Computed values

A freestanding sheet of GaIn2S4 in P3m1, no. 156 (1-layer) was studied in PBE+D3(BJ), where its mean distance to the nearest neighbour equals 2.461 Å, its height between the outermost atoms equals 9.646 Å and its lattice constant a equals 3.923 Å.
A (10-10)-oriented film of Ni (thickness ~9 Å, Pt replacing the outermost Ni atoms) was studied in PBE, where its mean distance to the nearest neighbour equals 2.471 Å, its height between the outermost atoms equals 7.439 Å and its distance from a replaced site to the nearest atom of the rest of the film equals 2.521 Å.